Simulation summary

* the aqueous cleavage of the Si-H bond of SiH(GeH3)2-H (a cluster model of SiGe) by HF2⁻, 3 further explicit waters, etchant at 1 mol/L, associative path: r2SCAN-D4/SMD//B3LYP-D4 (remark: this method missed its lab check) Gibbs energy barrier at 25 °C (largest rise from the reactants or any minimum reached first) 69.5 kJ/mol, log10 of the Eyring rate per bond in s⁻¹ (25 °C, 1 mol/L of etchant) 0.6
* the aqueous cleavage of the B-O bond of B(OH)2-OSi(OH)3 (a cluster model of borosilicate glass) by water (helped by ethylenediamine), 3 further explicit waters, etchant at 1 mol/L, associative path: ωB97M-V/C-PCM//B3LYP-D4 (remark: this method missed its lab check) Gibbs energy barrier at 25 °C (largest rise from the reactants or any minimum reached first) 50.1 kJ/mol, log10 of the Eyring rate per bond in s⁻¹ (25 °C, 1 mol/L of etchant) 4.0
* the aqueous cleavage of the Si-O bond of Si(OH)F2-OSiH3 (a cluster model of SiO2) by NH2O⁻, 3 further explicit waters, etchant at 1 mol/L, an alternative to the lowest path found, associative path: r2SCAN-D4/SMD//B3LYP-D4 (remark: this method missed its lab check) Gibbs energy barrier at 25 °C (largest rise from the reactants or any minimum reached first) 83.4 kJ/mol
* the aqueous cleavage of the Si-C bond of SiF3-CH2SiH3 (a cluster model of SiC or SiCO) by HF, 3 further explicit waters, etchant at 1 mol/L, associative path: ωB97M-V/SMD//B3LYP-D4 (remark: this method missed its lab check) Gibbs energy barrier at 25 °C (largest rise from the reactants or any minimum reached first) 141.4 kJ/mol, log10 of the Eyring rate per bond in s⁻¹ (25 °C, 1 mol/L of etchant) -12.0, log10 of the second-order Eyring rate constant per bond in L mol⁻¹ s⁻¹ (25 °C, dilute limit) -12.0
* splitting of the Si–Si bond of the SiGe model cluster SiH(GeH3)2-SiH3 in water with HF2⁻ as the etching species, 3 further explicit waters, etchant at 1 mol/L, associative path: ωB97M-V/SMD//B3LYP-D4 (remark: this method missed its lab check) Gibbs energy barrier at 25 °C (largest rise from the reactants or any minimum reached first) 113.6 kJ/mol, log10 of the Eyring rate per bond in s⁻¹ (25 °C, 1 mol/L of etchant) -7.1, log10 of the second-order Eyring rate constant per bond in L mol⁻¹ s⁻¹ (25 °C, dilute limit) -7.1
* hydrolytic scission of the Si–Si bond of the silicon model cluster Si(OH)3-SiH3 in water with F⁻ assistance, 3 further explicit waters, etchant at 1 mol/L, an alternative to the lowest path found, associative path: LC-ωPBE-D3(BJ)/SMD//B3LYP-D4 (remark: this method missed its lab check) Gibbs energy barrier at 25 °C (largest rise from the reactants or any minimum reached first) 90.7 kJ/mol
* hydrolytic Zr–N bond cleavage with H3O⁺ in acidic aqueous solution (oxidised zirconium nitride surface modelled as a Zr(OH)3-NHZr(OH)3 cluster), 3 further explicit waters, etchant at 1 mol/L, hydrolysis: r2SCAN-D4/SMD//B3LYP-D4 (remark: this method missed its lab check; rough, as its top isn't a saddle; the metal has fewer neighbors than in many solids, so may react far more easily than its film; the metal may hold too few waters; ωB97M-V's barriers on metals are below measured ones; forms with a further bridge, which can be much lower, were left out) Gibbs energy barrier at 25 °C (largest rise from the reactants or any minimum reached first) 48.3 kJ/mol, log10 of the Eyring rate per bond in s⁻¹ (25 °C, 1 mol/L of etchant) 4.3
* aqueous-phase B–O bond scission by HF2⁻ in the borosilicate glass model cluster [B(OH)3-OSiH3]⁻, 3 further explicit waters, etchant at 1 mol/L, dissociative path: DLPNO-CCSD(T)/CBS//B3LYP-D4 plus ωB97M-V/SMD solvation (remark: this method missed its lab check; continuum solvation is poor at so high a charge) Gibbs energy barrier at 25 °C (largest rise from the reactants or any minimum reached first) 49.9 kJ/mol, log10 of the Eyring rate per bond in s⁻¹ (25 °C, 1 mol/L of etchant) 4.1
* Si-N hydrolysis reaction, assisted by H2PO4⁻, in aqueous etching of silicon nitride (modeled as a Si(NH2)3-N(SiH3)2 cluster), 3 further explicit waters, etchant at 1 mol/L, associative path: ωB97M-V/C-PCM//B3LYP-D4 (remark: this method missed its lab check; probably overstates the barrier, as another protonated group would leave first; a lower path may exist; ωB97M-V's Si-N barriers are far below those from measured etch rates) Gibbs energy barrier at 25 °C (largest rise from the reactants or any minimum reached first, even off the path) 128.2 kJ/mol, log10 of the Eyring rate per bond in s⁻¹ (25 °C, 1 mol/L of etchant) -9.7
* silicon-germanium bond oxidation reaction between HO2⁻(aq) and Si(OSiH3)3-GeH3 (cluster representation of SiGe with its native oxide on top), 3 further explicit waters, etchant at 1 mol/L, multistep oxidation: PBE0-D3(BJ)/SMD//B3LYP-D4 (remark: this method missed its lab check; ωB97M-V's barriers for Ge and SiGe are far above those from measured etch rates) Gibbs energy barrier at 25 °C (largest rise from the reactants or any minimum reached first) 37.0 kJ/mol, log10 of the Eyring rate per bond in s⁻¹ (25 °C, 1 mol/L of etchant) 6.3
* attack of HCl(aq) that breaks the Si–N bond of Si(NH2)2(OH)-NHSiH3 (a cluster representing silicon nitride), 3 further explicit waters, etchant at 1 mol/L, its parts already together, an alternative to the lowest path found, associative path: r2SCAN-D4/SMD//B3LYP-D4 (remark: this method missed its lab check; ωB97M-V's Si-N barriers are far below those from measured etch rates) Gibbs energy barrier at 25 °C (largest rise from the reactants or any minimum reached first) 102.7 kJ/mol
* aqueous cleavage of the Ge-Ge bond of Ge(GeH3)(OH)2-GeH3 (a cluster model of germanium) by two HF, 3 further explicit waters, etchant at 1 mol/L, its parts already together, an alternative to the lowest path found, direct path with no adduct: LC-ωPBE-D3(BJ)/SMD//B3LYP-D4 (remark: this method missed its lab check; ωB97M-V's barriers for Ge and SiGe are far above those from measured etch rates) Gibbs energy barrier at 25 °C (largest rise from the reactants or any minimum reached first) 166.3 kJ/mol